First-principles data

1. Ta [Im-3m], in shear on (110) along [001], other stresses relaxed: r2SCAN meta-GGA stiffness of the softest long-wavelength acoustic mode at a shear strain of 10.5% 34.9 GPa, stiffness of the softest long-wavelength acoustic mode at a shear strain of 14% 28.3 GPa